## ferroelectric orthorhombic HfO2, point defect Y(Hf), charge +1, spin 1, about C1 symmetry, nucleus: Hf with 7 O at 2.05 to 2.21 Å, 4.2 Å from the atom with the most spin
r²SCAN on HSE06 geometries results
remark: a lower, rearranged state exists; the defect's images may have set the spin's place; the electron may be partly the host's own; the isotropic part lacks core polarization
¹⁷⁷Hf isotropic hyperfine parameter a_iso: -10.5 MHz
¹⁷⁷Hf anisotropic hyperfine parameter b (A∥ = a + 2b): 0.31 MHz